Simulation summary

## C14 YOs2 (space group P63/mmc), r2SCAN structure
PBEsol results
a-axis ρ₀λ figure of merit in the constant-mean-free-path approximation: 12.4 ×10⁻¹⁶ Ω m²
(ρ₀λ)_c, constant mean free path: 7.52 ×10⁻¹⁶ Ω m²
resistivity × mean free path (constant MFP, based on direction-averaged conductivity): 10.2 ×10⁻¹⁶ Ω m²